DFT results

Within DD-RSH-CAM with spin-orbit coupling, barium disilicate (BaSi<sub>2</sub>O<sub>5</sub>) (Pnma) is found to have a calculated minimum direct energy gap less the fundamental gap with the dielectric-dependent range-separated hybrid DD-RSH-CAM of 0.15 eV.

Within DD-RSH-CAM with spin-orbit coupling, cesium calcium chloride (CsCaCl<sub>3</sub>) (R-3c) is found to have a calculated minimum direct energy gap less the fundamental gap with the dielectric-dependent range-separated hybrid DD-RSH-CAM of 0.00 eV.

Within DD-RSH-CAM with spin-orbit coupling, TlInCl2 (P21/m) is found to have a calculated minimum direct energy gap less the fundamental gap with the dielectric-dependent range-separated hybrid DD-RSH-CAM of 0.11 eV.

CaLu<sub>2</sub>O<sub>4</sub> (Fd-3m) was studied in DD-RSH-CAM with spin-orbit coupling, where its calculated minimum direct energy gap less the fundamental gap with the dielectric-dependent range-separated hybrid DD-RSH-CAM equals 0.09 eV.

Within DD-RSH-CAM with spin-orbit coupling, Mg3TeSeS (Cc) is found to have a calculated minimum direct energy gap less the fundamental gap with the dielectric-dependent range-separated hybrid DD-RSH-CAM of 0.00 eV.

Within DD-RSH-CAM with spin-orbit coupling, CaZn(CO<sub>3</sub>)<sub>2</sub> (R32) is found to have a calculated minimum direct energy gap less the fundamental gap with the dielectric-dependent range-separated hybrid DD-RSH-CAM of 0.22 eV.

cesium hexabromobismuthate(III) (Cs<sub>3</sub>BiBr<sub>6</sub>) (I4/m) was studied in DD-RSH-CAM with spin-orbit coupling, where its calculated minimum direct energy gap less the fundamental gap with the dielectric-dependent range-separated hybrid DD-RSH-CAM equals 0.00 eV.

Within DD-RSH-CAM with spin-orbit coupling, Hg<sub>4</sub>CdS<sub>5</sub> (C2) is found to have a calculated minimum direct energy gap less the fundamental gap with the dielectric-dependent range-separated hybrid DD-RSH-CAM of 0.00 eV.